Simulation summary

Compound  Symmetry  Method  Energy per atom referenced to the CsCl-type structure [meV atom⁻¹]
L10 FeNi  No. 123  MEAM (force field)  -74.17